First-principles data

ordered CsAcSe0.5S1.5 (Pm, no. 6), ε_[100] = +0.8%, uniaxial | GGA-PBEsol | strain energy per atom: 0.353 meV atom⁻¹ | uniaxial stress (tension positive): 0.410 GPa